amorphous SiO2 with 4.1 OH per nm², band of the Si-O stretch of OH bonded to Si (the lower in wavenumber of 2 such; one mode per cell) at the reacting site before the step O-H* + O-Hf(C5H5)(NMe2)2* → (O)2Hf(C5H5)(NMe2)* + HNMe2 (earlier: HfCp(NMe2)3 binds at O-H and loses NMe2 as HNMe2), 1.5 nm² cell / PBEsol (remark: one small patch, and a learned potential made the glass) / average length of the stretching bonds: 1.646 Å